Calculated properties

With DFT-PBEsol, we obtain for a neutral vacancy on the Rb sublattice (site 1 of 3) in FrRb3Te2 [P-4m2] (24-atom cell, from the pure elements) a ΔEf of 2.4 eV.
Calculations on a neutral vacancy on the Al sublattice in TiPdAl [P6_3/mmc] (36-atom cell, from the pure elements) with DFT-PBEsol yield a ΔEf of 2.2 eV.